{"formula": "O₈Si₃Ti", "sg": "P3, No. 143", "case": "at 1.5 GPa", "xc": "r2SCAN", "hole effective mass (harmonic mean over directions) [mₑ]": 1.928}
{"formula": "MoSe₆Te₂W₃", "sg": "Pmm2, No. 25", "case": "[010]–[001] shear strain: +5.4%", "xc": "PET-OMat-S+D3(BJ) (machine-learned potential)", "energy relative to the unstrained structure [meV atom⁻¹]": 2.580, "τ_shear [GPa]": 0.571}
{"formula": "Al₂GaNP₂", "sg": "P3m1, No. 156", "case": "at 1.5 GPa", "xc": "PBE", "remark": "without LO-TO splitting", "highest-frequency Γ mode without LO–TO splitting [1/cm]": 677}
{"formula": "CdMgSSe", "sg": "P3m1, No. 156", "xc": "PBEsol", "Debye temperature derived from elastic moduli [K]": 225.7}
{"formula": "HfN₈Si₅", "sg": "I-4, No. 82", "case": "uniaxial ε_[001] = +1.6%, ε_⊥ = 0", "xc": "PBEsol", "computed minimum vertical band gap [eV]": 3.326}
{"formula": "barium peroxide (BaO₂)", "sg": "Pnma, No. 62", "xc": "HSE06@PBE", "computed E_gap [eV]": 5.23}
{"formula": "CHfNNb", "sg": "R3m, No. 160", "xc": "r2SCAN", "ρ_calc [g cm⁻³]": 10.76, "average nearest-neighbor distance ⟨d_NN⟩ [Å]": 2.239, "a [Å]": 3.182, "c-axis length [Å]": 15.71, "average Nb-site bond length (6 nearest neighbors) [Å]": 2.254}
{"formula": "Cd₂Mn₂SeTe₃", "sg": "P3m1, No. 156", "case": "uniaxially strained by +0.5% along [1-100]", "xc": "PBE", "DOS near E_F (about ±0.2 eV) [states/eV per atom]": 0.304, "spin polarization P close to the Fermi level [%]": -1.41, "maximum local spin moment [μB]": 4.249, "energy relative to the unstrained structure [meV atom⁻¹]": 0.064, "stress along the uniaxial loading direction (positive for tension) [GPa]": 0.170}